Computed values

According to r2SCAN+rVV10, the reaction In-O + CH3OH → In-OCH3 + H-O of one molecule with one In-O bond in In2O3 (amorphous) (at one 2.05 Å bond picked as typical, with the attacked In bonded to 6 O, and the leaving O to 3 In at angles of 102° and 130° to the bond, before the molecule comes) (remark: a learned potential made the glass) has a Bader effective charge of the In being attacked of 1.93 e and a Bader charge q(O) of the leaving atom of -1.28 e.

According to r2SCAN+rVV10, the reaction In-O + HBr → In-Br + H-O of one molecule with one In-O bond in InGaZnO4 (amorphous) (at one 2.19 Å bond picked for a low transition state, with the attacked In bonded to 6 O, and the leaving O to 1 Zn and 3 In at angles of 93°, 98° and 128° to the bond, in the product) (remark: a learned potential made the glass; other bonds change too; the molecule falls apart with no barrier; the attacked bond doesn't fully break) has a Bader effective charge of the In being attacked of 1.94 e, a Bader charge q(O) of the leaving atom of -1.30 e, a net Bader charge on the reacting molecule's Br of -0.60 e and a partial charge (Bader) on the transferred H of 0.62 e.